Simulation summary

Calculations on Ca2AlNbO6 in I4/m (at the lattice parameters of Sr2AlNbO6) with mTASK yield a calculated minimum direct energy gap of 4.381 eV. Calculations on Sc3InN4 in Pmmn with r2SCANh yield a calculated minimum direct energy gap of 1.662 eV. With HSE06, we obtain for SnGeSi in C2/m (ε_biax = -0.8% in the (100) plane) a calculated minimum direct energy gap of 0.890 eV, an energy difference ΔE with respect to the unstrained lattice of 1.567 meV/atom and a half-trace of the in-plane stress tensor (compression negative) of -1.245 GPa. Calculations on Li3AgSi2O6 in P21 with CAM-B3LYP yield a calculated minimum direct energy gap of 7.268 eV. Calculations on NbIrPb in F-43m with PBEsol yield a calculated minimum direct energy gap of 1.167 eV. With DD-r2SCANH, we obtain for SrMoSe4 in I41/a a calculated minimum direct energy gap of 1.221 eV. With BLYP, we obtain for Li2UO4 in I4/mmm a calculated minimum direct energy gap of 2.220 eV. With HSE06, we obtain for K2HfF4BrCl in Cm (at 3 GPa) a calculated minimum direct energy gap of 6.620 eV. Calculations on Be2SSe in I-42d (under uniaxial strain of +0.8% in the [100] direction) with RS-DDH yield a calculated minimum direct energy gap of 3.906 eV. Calculations on ScInPbBr6 in P312 with r2SCANh yield a calculated minimum direct energy gap of 3.492 eV. With MS1, we obtain for BeAg2GeS4 in I-42m (at the lattice parameters of BeAg2SnS4) a calculated minimum direct energy gap of 0.928 eV. Calculations on Ag2InGaSeTe3 in P1 (2 GPa) with HISS+SOC yield a calculated minimum direct energy gap of 1.414 eV. Calculations on LT-ZrMo2O8 (under uniaxial strain of -1% in the [010] direction) with optB88-vdW yield a calculated minimum direct energy gap of 3.240 eV. With PBEsol, we obtain for CsLaO2 in R-3m a calculated minimum direct energy gap of 2.493 eV. With HSE06, we obtain for ScInAl2N4 in R-3m (ε_biax = -3.6% in the (0001) plane) a calculated minimum direct energy gap of 3.292 eV. Experiment gives unstrained SiC (3C, F-43m) a smallest direct gap of 6.0 eV (298 K). Calculations on wurtzite SiC (+1% [11-20] uniaxial strain, lateral dimensions fixed) with HSE06 yield a calculated minimum direct energy gap of 4.999 eV. As measured, SnO2 (P42/mnm) has a band gap of 3.6 eV (bulk). Calculations on SnO2 in I4/m with HSE06 yield a calculated minimum direct energy gap of 3.934 eV. Calculations on InAl2P3 in I-4m2 (6 GPa) with r²SCAN yield a calculated minimum direct energy gap of 2.036 eV. With optB88-vdW, we obtain for HfTi2S6 in R-3 (at the lattice parameters of HfZr2S6) (remark: doubtful: the cells may differ in a second way, such as a distortion that only some of them made, so their differences needn't come from the stated change) a calculated minimum direct energy gap of 0.780 eV. Calculations on GeSiO4 in Cmmm with HISS yield a calculated minimum direct energy gap of 6.604 eV. With HSE06, we obtain for half-Heusler NbIrSn a calculated minimum direct energy gap of 1.847 eV. With evGW0@r2SCAN, we obtain for W2Se3Te in P3m1 (-1.5% biaxial strain in the (0001) plane) a calculated minimum direct energy gap of 1.817 eV. Calculations on K2HgSnSe4 in I-42m (at 1 GPa) with WC yield a calculated minimum direct energy gap of 1.560 eV. Calculations on B3As2Sb in P3m1 with TASK yield a calculated minimum direct energy gap of 1.858 eV. With HSE06, we obtain for MgSn2O5 in Cmcm a calculated minimum direct energy gap of 3.764 eV. With LDA+U, we obtain for ZnAu2SiS4 in Pmn21 a calculated minimum direct energy gap of 1.497 eV. Calculations on K2NaNbO8 in I-42m with DD-RSH-CAM yield a calculated minimum direct energy gap of 7.650 eV. With HSE06+D3(BJ), we obtain for Bi2S2Te in C2/m (under uniaxial strain of +1.5% in the [100] direction) a calculated minimum direct energy gap of 1.704 eV, an energy difference ΔE with respect to the unstrained lattice of 1.212 meV/atom and a uniaxial tensile stress (negative in compression) of 0.951 GPa. With HSE06, we obtain for MgHg3S4 in P-43m a calculated minimum direct energy gap of 1.328 eV. Calculations on GaSn3C3N in Pm with HSE06 yield a calculated minimum direct energy gap of 1.424 eV. With r2SCAN+rVV10, we obtain for Cu2CrS4 in P-42m (-1% biaxial strain in the (001) plane) a calculated minimum direct energy gap of 0.514 eV. With evGW0@r2SCAN, we obtain for SrLiBi in P-6m2 a calculated minimum direct energy gap of 1.304 eV.